Simulation summary

crystal; system; functional; remark; shortest bond length Co-Si [Å]; longest bond length Co-Si [Å]; bond length Co-Si (to the adsorbate) [Å]
bare CoSi₂(111) slab whose topmost trilayer is Si–Co–Si; "surface Co atom (bonded to 7 Si, and to Si of the adsorbate; 0.4 Å below the adsorbate-free surface's top heavy atom) beside reacted SiH(NMe2)3 (split into C6H18N3Si (on Co and Si) and H (on Co)), coverage 0.91 per nm²"; r2SCAN+rVV10; other products may be lower; 2.23; 2.44; 2.20